Formula & Space group & System & Theory & Remark & Result \\
\hline
the reaction O2* → 2 O* on Si-terminated tetragonal WSi2(112) precovered with 12.9 O per nm² & - & 1.24 nm² cell & optB88-vdW//rev-vdW-DF2 & the same calculation in rev-vdW-DF2 missed its lab check on clean surfaces' barriers; the surface itself rearranges; the layer rearranges into a higher form than its reference, and a lower one may exist; may include a further rebuilding of the surface; any barrier to entering the layer is left out & transition-state energy relative to the gas-phase reactant -2.40 eV \\
T-phase (P42/nmc) Hf0.5Zr0.5O2 (001) film with 6 layers of metal ions and vacuum on both sides & - & indexed on a 3.6 × 3.6 × 5.2 Å cell, Hf and Zr in alternate planes, at +1.5% biaxial strain, bare & r2SCAN+rVV10 & not checked against measurements; it may have no barrier to the lower form; only metastable & ECoN in cation layer 1 from the surface (mean of both sides) 4.8; ECoN in cation layer 2 from the surface (mean of both sides) 5.8; ECoN in cation layer 3 from the surface (mean of both sides) 6.0 \\
reaction HCl* → Cl* + H* on Al-terminated γ-TiAl(110) precovered with 11.0 Cl per nm² & - & 1.37 nm² cell & harmonic transition-state theory on rev-vdW-DF2 & this method missed its lab check on clean surfaces' barriers; the layer has a lower arrangement that the search missed; the surface itself rearranges; counts from the reactant's rearranged layer; the top may be too high, as its layer is in a higher form than the reactant's; may include a further rebuilding of the surface; the layer is metastable & log10 of the reactive sticking probability at 300 °C, assuming no blocking by the layer -19.3 \\
amorphous indium zinc oxide with an atomic In:Zn ratio of 1:5 & - & Zn atom (bonded to 4 O; 3.21 Å from the defect) at an O vacancy holding one H (charge -1; as H on metal; the missing O was bonded to 4 Zn; nearest metals Zn at 1.7 Å, Zn at 1.8 Å, Zn at 1.9 Å, Zn at 2.1 Å and Zn at 3.2 Å) & r²SCAN & such values missed their lab check; a learned potential made the glass; it may ionize in a larger cell; metals trap two of the electrons, and in HSE06 such forms are almost never as stable as charge +1 & ⁶⁷Zn quadrupolar coupling constant C_Q 30.0 MHz; quadrupole asymmetry parameter η 0.55 \\
gas-phase protolysis of the rhodium precursor Rh(acac)(cod) by H2O2 to give Rh(OOH)(cod) + Hacac (enol) & - & Hacac: acetylacetone (enol), acac: acetylacetonate, cod: 1,5-cyclooctadiene & PW6B95-D3(BJ)//ωB97X-D3(BJ) & the same calculation in ωB97M-V missed its lab check on transition metals' reaction enthalpies & molar reaction enthalpy ΔrH at T = 298 K 93.4 kJ/mol \\
dissociation step *RhCl(CO)2 → *RhCl(CO) + *CO on Si/Rh(211) with 3.7 Si atoms per nm² already on the surface & - & 1.07 nm² cell & harmonic transition-state theory on optB88-vdW//rev-vdW-DF2 & the same calculation in rev-vdW-DF2 missed its lab check on clean surfaces' barriers; a bond is so stretched that an adsorbate may be little more than its pieces; a ligand is bound by another atom than usual; an adsorbed state may be short-lived; it may split as it lands; may be too fast, as any rise to the separated fragments isn't counted & 200 °C forward rate constant, log10(k/s⁻¹) 12.3; 300 °C forward rate constant, log10(k/s⁻¹) 12.3; 400 °C forward rate constant, log10(k/s⁻¹) 12.4 \\
single fluorine adatom on a bare InAs(110) surface & - & - & transition-state theory on PBEsol & the same calculation in r2SCAN+rVV10 missed its lab check on barriers; the search for paths was incomplete; the prefactor is assumed, and may be tenfold off & adatom hop rate per path along the second-easiest diffusion direction at 25 °C 250 s⁻¹; adatom hop rate per path along the second-easiest diffusion direction at 100 °C 38000 s⁻¹; adatom hop rate per path along the second-easiest diffusion direction at 250 °C 1.3e+07 s⁻¹; adatom hop rate per path along the second-easiest diffusion direction at 400 °C 3.5e+08 s⁻¹ \\
SiC & F-43m & in uniaxial strain normal to (100), lateral lattice held & r²SCAN & - & interatomic distance of the most elongated Si-C neighbor pair at 15% strain in tension 1.984 angstrom; interatomic distance of the most elongated Si-C neighbor pair at 18% strain in tension 2.005 angstrom; interatomic distance of the most elongated Si-C neighbor pair at 21% strain in tension 2.026 angstrom; interatomic distance of the most elongated Si-C neighbor pair at 24% strain in tension 2.048 angstrom; interatomic distance of the most elongated Si-C neighbor pair at 27% strain in tension 2.069 angstrom; interatomic distance of the most elongated Si-C neighbor pair at 30% strain in tension 2.091 angstrom \\
Al2SiO5 on GaN(0001) & - & N atom (bonded to 1 Ge at 1.90 Å and 3 Ga at 1.98 to 2.00 Å; bonded to the added Ge; 1.5 Å into the GaN from the interface at the Ga face (0001) of GaN) at a Ga dangling bond (backed by three N) with Ge in place of the Ga (charge +1; spin moment 1 μB; 0.9 Å into the GaN from the interface at the Ga face (0001) of GaN) in a stack & HSE06 ΔSCF & atoms' shifts narrowly missed their lab check; one small model of the interface; the mean of any spin-split line & N 1s XPS chemical shift relative to the average binding energy inside defect-free GaN 0.92 eV \\
galena (PbS) & - & Fe interstitial defect & r2SCAN+rVV10 & - & dNN(Fe–S) at q = +3 2.29 angstrom; dNN(Fe–S) at q = +2 2.30 angstrom; dNN(Fe–S) at q = +1 2.26 angstrom \\
TiB2 & P6/mmm & Zn migration by the vacancy mechanism, on Ti's site, paired with a vacancy of Ti & r²SCAN & - & Bader charge on Zn in the most stable configuration 0.91 e; magnetic moment of Zn in the lowest-energy state 0 μ_B; relaxation volume Ω_rel of the lowest-energy state -0.5 Å^3; shortest Zn-B distance in the lowest-energy state 2.33 angstrom; shortest Zn-Ti distance in the lowest-energy state 3.01 angstrom \\
alpha-GaN & - & substitutional Pb impurity at the Ga site, charge 0, spin 1/2, about C3v symmetry, nucleus: Ga with 4 N at 1.92 to 1.95 Å, 1.92 Å from the atom with the most spin, mean of 3 alike & HSE & - & ⁶⁹Ga quadrupolar coupling constant CQ -6.89 MHz; η 0.06; N↑ − N↓ in the atom's Voronoi cell -0.001 electrons; atomic s spin population ρs (PAW sphere) -0.001 electrons; p-orbital spin population in the atom's PAW sphere -0.001 electrons \\
amorphous 10:1:1 indium-gallium-zinc oxide & - & O atom (bonded to 4 In at 2.09 to 2.30 Å), defect-free, quenched sample 7 & r²SCAN & such values missed their lab check; a learned potential made the glass & NQCC C_Q for ¹⁷O 2.39 MHz; quadrupole asymmetry parameter η 0.65 \\
CH3N(CH3)CH2CH2* → N(CH3)2* + C2H4* on Al-terminated Ni2Al3(10-11) & - & - & rev-vdW-DF2 & - & stretched C-N bond length in the TS geometry (bond breaking) 2.46 angstrom; absolute value of the transition-state imaginary frequency, frozen slab 140 cm⁻¹; transition-state net Bader charge of the adsorbate -0.96 e; ZPE correction to the forward barrier -0.15 eV \\
cubic diamond (C) & - & pair made of substitutional Ge and substitutional O, charge +1, spin 1/2, about Cs symmetry, nucleus: Ge with 1 O at 1.77 Å and 3 C at 1.77 to 1.78 Å, part of the defect, 2.73 Å from the atom with the most spin & HSE & the isotropic part lacks core polarization & isotropic ⁷³Ge hyperfine constant 1.16 MHz; b(⁷³Ge) (hyperfine tensor with A∥ = a + 2b) -0.29 MHz \\
a single Sn adatom on Pd(100) & - & - & RPBE & the same calculation in r2SCAN+rVV10 missed its lab check on barriers; the slab's magnetism may be an artefact & activation energy for adatom hopping along the easiest direction 0.794 eV \\
Ru(CO)4 on the Al/Ru-terminated (110) surface of RuAl & - & - & rev-vdW-DF2 & this method missed its lab check on binding energies; a bond is so stretched that an adsorbate may be little more than its pieces; a ligand is bound by another atom than usual & ΔG_ads (harmonic approximation, 200 °C, 10 Pa) -3.72 eV; ΔG_ads (harmonic approximation, 300 °C, 10 Pa) -3.38 eV; ΔG_ads (harmonic approximation, 400 °C, 10 Pa) -3.04 eV \\
near-interface Ge vacancy in Al2O3/Ge(001) & - & 3.3 Å into the Ge from interface 1, the upper (001) face of Ge against Al2O3, at a site bonded to 4 Ge & HSE & one site in one model; the defect moves or rebonds away from this site; its rebonding leaves an atom further out short of a bond; not converged with the cell's size; a charge may be bound only by the small cell; this method missed its lab check; includes rebonding & unrelaxed charge transition level (-1 → -2, initial-state geometry) with respect to the valence band top of Ge 0.70 eV; E(q = -2, geometry of q = -1) − E(q = -2, relaxed geometry) 0.22 eV; unrelaxed charge transition level (-2 → -1, initial-state geometry) with respect to the valence band top of Ge -0.17 eV; E(q = -1, geometry of q = -2) − E(q = -1, relaxed geometry) 0.65 eV; configuration coordinate displacement ΔQ for the -1/-2 transition 23.3 amu^½ Å \\
CH3CCH on the (001) face of Al/Cu-terminated η2-CuAl in the b < c < a setting & - & - & rev-vdW-DF2 & - & d_min(C–Al), adsorbate C to surface Al 1.99 angstrom; r_max(C–H), adsorbate-internal bonds 1.11 angstrom; max. C-C bond length (adsorbate) 1.51 angstrom \\
N vacancy in the interfacial region of pseudomorphic Al0.25Ga0.75N on GaN(0001) & - & 6.2 Å into the GaN from interface 2, the N face, (000-1), of GaN against Al0.25Ga0.75N, total charge +1, reaction: the N vacancy + H2 → 2 H on its cations & HSE06 + transition-state theory with a kT/h prefactor & one path at one site in one model; not checked against measurements & log10 kr (s⁻¹, ZPE-corrected, T = 125 °C) -11.0; log10 kr (s⁻¹, ZPE-corrected, T = 400 °C) -1.0 \\
exchange reaction HfH2Cl2(g) + AlH3(g) → HfH3Cl(g) + AlH2Cl(g) & - & - & collision-limit rate theory on PW6B95-D3(BJ)//ωB97X-D3(BJ) & not checked against measurements; no saddle was found, and the real rate may be far lower; the pair may be trapped as a complex & upper bound on log10 k_HPL at 100 °C (k in cm³/molecule/s) -17.0; upper bound on log10 k_HPL at 200 °C (k in cm³/molecule/s) -15.2; upper bound on log10 k_HPL at 300 °C (k in cm³/molecule/s) -14.0; upper bound on log10 k_HPL at 400 °C (k in cm³/molecule/s) -13.2 \\
monoclinic (P21/c) HfO2 with Gd on 12.5% of the cation sites and F on 6.25% of the anion sites & - & stress-free, one quasi-random Hf28Gd4O60F4 cell & r2SCAN+rVV10 & - & effective number of nearest neighbors of Gd 6.8; average bond distance of Gd to its bonded neighbors 2.278 angstrom; effective number of nearest neighbors of Hf 6.7; average bond distance of Hf to its bonded neighbors 2.129 angstrom; effective number of nearest neighbors of O 3.4; average bond distance of O to its bonded neighbors 2.139 angstrom \\
silylation channel of the gas-phase MoCl5 + SiHCl3 reaction leading to Mo(SiCl3)Cl4 + HCl & - & - & ωB97X-D3(BJ) & an atom bridges the metal and another atom in the product & r(Mo–Si) for the bond formed in the first product 2.50 angstrom; BO_Mayer(Mo–Si) of the new bond in product 1 0.90; net atomic charge of Mo in the first product by Hirshfeld partitioning 0.51 e \\
InGaZnO4 (amorphous, quench rate = 270 K/ps) & - & In atom (neighbours O at 2.07, 2.13, 2.15, 2.17 and 2.17 Å; nearest metal Ga at 3.08 Å; 3.81 Å from the defect) at interstitial H (charge +1; as a hydroxyl; nearest metals Zn at 2.6 Å, In at 2.6 Å, In at 2.7 Å, Zn at 2.9 Å and Ga at 3.2 Å) & HSE06 ΔSCF on r2SCAN geometries & not checked against measurements; a learned potential made the glass; includes a lasting rearrangement of the glass; without the cell's charged background, about 0.2 eV higher per unit of positive charge & XPS chemical shift ΔEb of the In 3d level relative to its mean in the defect-free film 0.36 eV \\
amorphous 3:1:1 indium-gallium-zinc oxide & - & Zn atom (bonded to 4 O; to 5 O without the defect; 2.47 Å from the defect) at an O vacancy holding one H (charge -1; as H on metal; the missing O was bonded to 2 In and 2 Zn; nearest metals Zn at 1.7 Å, Zn at 1.9 Å, In at 2.4 Å, Zn at 2.5 Å and Ga at 3.2 Å) & r²SCAN & not checked against measurements; a learned potential made the glass; it may ionize in a larger cell; metals trap two of the electrons, and in HSE06 such forms are almost never as stable as charge +1; includes a lasting rearrangement of the glass; without the cell's charged background, about 0.2 eV higher per unit of positive charge; with the core hole its sign may differ & Zn 1s BE shift (initial state only) vs. mean Zn BE of the defect-free film 0.21 eV; initial-state Zn 1s core-level binding energy shift relative to the same atom in the defect-free structure 0.31 eV \\
NbB2 & P6/mmm & Cl interstitial migration, in the fastest direction, along [001], under 1 bar of Cl2, as if the solution stayed dilute and no compound formed & RPBE + harmonic transition-state theory on rescaled r2SCAN geometries and vibrations & not checked against measurements; the real crystal is probably full of vacancies, unlike this ideal one; the small cell strains the interstitial, raising its energy; the small cell strains the saddle, raising its energy & base-10 logarithm of the permeability in atoms per meter per second at 100 °C -145.4; base-10 logarithm of the permeability in atoms per meter per second at 400 °C -72.8; base-10 logarithm of the permeability in atoms per meter per second at 800 °C -39.1 \\
bare, unpassivated amorphous Al2O3 & - & Zr atom (bonded to 4 Cl, and to 2 O of the surface) of intact adsorbed ZrCl4, coverage 0.90 per nm² & r2SCAN on r2SCAN+rVV10 geometries & one small patch, and a learned potential made the glass; at best metastable, as a reacted form is lower & Zr Bader charge (ground state) 2.46 e; Bader charge of Zr with the core hole (hole charge included) 2.39 e; extra electrons in the adsorbate's Bader volumes with the core hole relative to the ground state (overestimate of charge transfer) 0.35 \\
an N vacancy with added O near the interface of SiO2 on GaN(1-100) & - & 0.5 Å into the GaN from interface 1 & HSE & one site in one model; this method missed its lab check & Fermi contact coupling of 69Ga at the atom carrying the most spin, charge state 0 3591.7 MHz \\
thermal (plasma-free) ALD of Ir on Ir(111), Ir(CH2CHCH2)3 + (CH3)2NNH2 chemistry & - & doses: 10 Pa for 2 s then 100 Pa for 10 s, with 5 s purges & a mean-field microkinetic model on rev-vdW-DF2 (worse than guessing on published processes) & this model missed its lab check; the precursor already loosens a ligand as it lands; the model has no sink for the precursor's carbon, so any that stays limits growth; self-limited growth, with solid C favoured & net Ir GPC at 200 °C 0.22 atoms/nm² \\
bare β-Mo2N(001) & - & etch step *NH2 + *NH → *N + NH3(g) (NH3 forming from NH2 and a neighbouring NH; once the site has reacted with 3 HBr), 1.44 nm² cell & r2SCAN+rVV10 & its electronic state is in doubt; other bonds change too; r2SCAN+rVV10's magnetism here may be an artefact; the initial surface may have a lower form; the surface is metastable, as it has a lower form & zero-point correction to the reaction energy to the separated products -0.08 eV \\
bare GaP(110) & - & etch step HF(g) → F (on 1 Ga) + H (on 1 P) (HF splitting its H-F bond, starting over Ga and P), 1.25 nm² cell & ωB97M-V//r2SCAN+rVV10 & not checked against measurements & intrinsic activation energy (relative to the adsorbed reactant) 0.31 eV; saddle-point energy relative to the separated reactants -0.28 eV; activation energy of the reverse reaction 0.66 eV \\
amorphous gallium zinc oxide with an atomic Ga:Zn ratio of 2:1 & - & O atom (neighbours Ga at 1.80 Å (which has 4 O), Ga at 1.85 Å (3 O), Zn at 1.91 Å (4 O); 2.83 Å from the defect) at an O vacancy holding two H (charge 0; as two H on metals; the missing O was bonded to 3 Ga; nearest metals Ga at 1.8 Å, Ga at 2.1 Å, Ga at 2.2 Å, Zn at 3.4 Å and Ga at 3.5 Å) & r²SCAN & not checked against measurements; a learned potential made the glass; with the core hole its sign may differ & O 1s BE shift (initial state only) vs. mean O BE of the defect-free film -0.59 eV; initial-state O 1s core-level binding energy shift relative to the same atom in the defect-free structure -0.45 eV \\